{"formula": "orthorhombic BC₂Hf₄", "sg": "Cmcm", "xc": "r²SCAN", "computed energy band gap [eV]": 0.00}
{"formula": "βII-CoLi₂O₄Si", "xc": "HSE06", "computed energy band gap [eV]": 4.98}
{"formula": "monoclinic K₂Li₂O₄Zr", "sg": "C2/m", "xc": "HSE06", "computed energy band gap [eV]": 5.33}
{"formula": "orthorhombic InPt₂Sb", "sg": "Pbcm", "xc": "HSE06", "computed energy band gap [eV]": 0.00}
{"formula": "triclinic H₁₀MnN₄O₈S₂", "sg": "P1̄", "xc": "HSE06", "computed energy band gap [eV]": 5.74}
{"formula": "Ruddlesden-Popper CdCl₄Rb₂", "xc": "HSE06", "computed energy band gap [eV]": 4.58}
{"formula": "monoclinic C₁₃H₈F₂O", "sg": "C2/c", "xc": "HSE06", "computed energy band gap [eV]": 4.05}
{"formula": "Li2UBr6", "sg": "C2/m", "xc": "r2SCAN+U", "computed energy band gap [eV]": 1.67}
{"formula": "C30H18F4", "sg": "P-1", "xc": "HSE06", "computed energy band gap [eV]": 2.04}
{"formula": "BaSrSn", "sg": "P-62m", "xc": "HSE06", "computed energy band gap [eV]": 0.00}
{"formula": "tetragonal GaPt₃Si₄Y₂", "sg": "P4̄m2", "xc": "r²SCAN", "computed energy band gap [eV]": 0.00}
{"formula": "orthorhombic CuS", "xc": "HSE06", "computed energy band gap [eV]": 0.00}
{"formula": "cubic Cl₆Fr₂HoK", "sg": "Fm3̄m", "xc": "HSE06", "remark": "4f levels left out", "computed energy band gap [eV]": 6.41}
{"formula": "monoclinic CuLiPuS₃", "sg": "P2₁/m", "xc": "HSE06", "computed energy band gap [eV]": 0.13}
{"formula": "trigonal F₆Li₂U", "sg": "P3̄1m", "xc": "r2SCAN+U", "computed energy band gap [eV]": 2.23}
{"formula": "orthorhombic In₃La₂", "sg": "Fdd2", "xc": "r²SCAN", "computed energy band gap [eV]": 0.00}